Calculated properties

Compound & Symmetry & Case & Method & Remark & Result \\
\hline
NbTiHf₂N₄ & R3m, rhombohedral & - & r2SCAN+D3(BJ) & - & density of states within about 0.2 eV of the Fermi energy 0.344 states/eV per atom \\
CaBSi (112̄0) surface & P6̄m2, hexagonal & 10.6 Å thin film & WC & - & density of states within about 0.2 eV of the Fermi energy 0.427 states/eV per atom \\
Nb₅Ta₂ & I4/mmm, tetragonal & - & HSE06 & - & density of states within about 0.2 eV of the Fermi energy 1.203 states/eV per atom \\
NiCo₅Rh₂ (112̄0) surface & R3m, rhombohedral & 6.4 Å thin film & PBEsol & - & density of states within about 0.2 eV of the Fermi energy 1.284 states/eV per atom; degree of spin polarisation around EF -49.15 %; maximum site-projected spin moment 1.973 μB \\
PdRh₂Ru (110) surface & P4/mmm, tetragonal & 3.8 Å thin film & r2SCAN+SOC & - & density of states within about 0.2 eV of the Fermi energy 1.959 states/eV per atom \\
GaIr₂YCa (010) surface & Imm2, orthorhombic & 8.6 Å thin film & BEEF-vdW & doubtful & density of states within about 0.2 eV of the Fermi energy 0.568 states/eV per atom \\
Zn₂Ag₅Ba (010) surface & Immm, orthorhombic & 7.6 Å thin film & r2SCAN & doubtful & density of states within about 0.2 eV of the Fermi energy 0.487 states/eV per atom \\
CuNi₂Mo & P4/mmm, tetragonal & - & r2SCAN-L & - & density of states within about 0.2 eV of the Fermi energy 0.744 states/eV per atom; average Fermi velocity 3.665 10⁵ m/s \\
In₂AsSb (100) surface & P4/nmm, tetragonal & 8.5 Å thin film & PBEsol & doubtful & density of states within about 0.2 eV of the Fermi energy 0.379 states/eV per atom \\
Al₃Ag₄ (100) surface & Immm, orthorhombic & 7.6 Å thin film & PBEsol & - & density of states within about 0.2 eV of the Fermi energy 0.307 states/eV per atom \\
Ni₂PtFe₃ (100) surface & Cmmm, orthorhombic & 5.4 Å thin film & LDA & - & density of states within about 0.2 eV of the Fermi energy 1.026 states/eV per atom; degree of spin polarisation around EF -54.57 %; maximum site-projected spin moment 3.079 μB \\
ScPtPdIn & F-43m & (110) surface, 4.6 Å film & BLYP & doubtful & density of states within about 0.2 eV of the Fermi energy 0.507 states/eV per atom \\
Ti3In & I4/mmm & (100) surface, 4.0 Å film & PBEsol & - & density of states within about 0.2 eV of the Fermi energy 1.399 states/eV per atom \\
PtCuCaGe₂ & I4̄m2, tetragonal & - & r2SCAN & - & density of states within about 0.2 eV of the Fermi energy 0.432 states/eV per atom \\
V6Ga2C & I4/mmm & (101) surface, 8.8 Å film & LDA & - & density of states within about 0.2 eV of the Fermi energy 0.877 states/eV per atom \\
Cu₃Si & P6₃/mmc, hexagonal & - & LDA & - & density of states within about 0.2 eV of the Fermi energy 0.265 states/eV per atom \\
Sn₃AuSb (001) surface & P2₁/c, monoclinic & 12.0 Å thin film & r2SCAN & - & density of states within about 0.2 eV of the Fermi energy 0.407 states/eV per atom \\
CuRuYLa (110) surface & F4̄3m, cubic & 4.9 Å thin film & r2SCAN+SOC & - & density of states within about 0.2 eV of the Fermi energy 0.673 states/eV per atom \\
Pd₂Pt₈Rh (100) surface & C2/m, monoclinic & 20.3 Å thin film & LDA & - & density of states within about 0.2 eV of the Fermi energy 1.834 states/eV per atom \\
Al₄U & Imma, orthorhombic & - & PBEsol & not the ground state & density of states within about 0.2 eV of the Fermi energy 1.607 states/eV per atom; degree of spin polarisation around EF 51.35 %; maximum site-projected spin moment 1.692 μB \\
Cu₄Ag (001) surface & C2/m, monoclinic & 8.2 Å thin film & PBEsol & doubtful & density of states within about 0.2 eV of the Fermi energy 0.362 states/eV per atom \\
ZnRh₂Ge (110) surface & Fm3̄m, cubic & 8.4 Å thin film & HSE06 & - & density of states within about 0.2 eV of the Fermi energy 0.319 states/eV per atom \\
Cu₈Fe (110) surface & I4/mmm, tetragonal & 10.7 Å thin film & PBEsol & not the ground state & density of states within about 0.2 eV of the Fermi energy 0.655 states/eV per atom; degree of spin polarisation around EF -50.50 %; maximum site-projected spin moment 2.691 μB \\
Sc₆SiTe₅ (010) surface & C2/m, monoclinic & 18.3 Å thin film & r2SCAN & - & density of states within about 0.2 eV of the Fermi energy 0.642 states/eV per atom \\